First-principles data

Task: estimate the r2SCAN+rVV10 result for the Wulff shape of non-polar orthorhombic (Pbcn) ZrO2 (bare, built from the faces (001), (010), (011), (100), (101), (110), (111)) (remark: not checked against measurements; the Pbcn crystal isn't quite a minimum; rests on films that keep their phase only while their symmetry is held).
Answer: fractional surface area of the (101) facets 7 %